MACE-MPA-0 (machine-learned potential) run on Cd2Zn3S2Se3 (Imm2) (remark: without LO-TO splitting) finished: top optical phonon = 279 cm-1